{"compound": "Ho on AlP(001)", "method": "r2SCAN meta-GGA", "interface energy [J/m²]": -2.40}
{"compound": "MoSi2/Ga2AsP (001) Schottky contact", "method": "r2SCAN meta-GGA", "interface energy [J/m²]": 1.85}
{"compound": "Lu3Si5/InAlAs2 (110) Schottky contact", "method": "r2SCAN meta-GGA", "interface energy [J/m²]": 0.0240}
{"compound": "ErAs/Si (100) Schottky contact", "method": "r2SCAN meta-GGA", "interface energy [J/m²]": 1.44}
{"compound": "HfGe2/BeTe (001) Schottky contact", "method": "r2SCAN meta-GGA", "interface energy [J/m²]": 0.364}
{"compound": "NiSi2/Ge (110) Schottky contact", "method": "r2SCAN meta-GGA", "interface energy [J/m²]": 0.712}
{"compound": "WSi2/AlP (001) Schottky contact", "method": "r2SCAN meta-GGA", "interface energy [J/m²]": 2.04}
{"compound": "ErSi/CdS (10-10) Schottky contact", "method": "r2SCAN meta-GGA", "interface energy [J/m²]": -0.866}
{"compound": "Re on AlP(001)", "method": "r2SCAN meta-GGA", "interface energy [J/m²]": 1.41}
{"compound": "Pb/InAlP2 (001) Schottky contact", "method": "r2SCAN meta-GGA", "interface energy [J/m²]": 0.599}
{"compound": "Os/GaSb (110) Schottky contact", "method": "r2SCAN meta-GGA", "interface energy [J/m²]": 1.50}
{"compound": "GdSi/Si (110) Schottky contact, with interfacial Se", "method": "r2SCAN meta-GGA", "interface energy [J/m²]": 0.491}
{"compound": "Ti2AlC/AlSb (110) Schottky contact", "method": "r2SCAN meta-GGA", "interface energy [J/m²]": 0.976}
{"compound": "TiGe2 on CdSe(10-10)", "method": "r2SCAN meta-GGA", "interface energy [J/m²]": 0.586}
{"compound": "Hf on Si(111)", "method": "r2SCAN meta-GGA", "interface energy [J/m²]": -0.717}
{"compound": "W/InGaP2 (001) Schottky contact", "method": "r2SCAN meta-GGA", "interface energy [J/m²]": 1.39}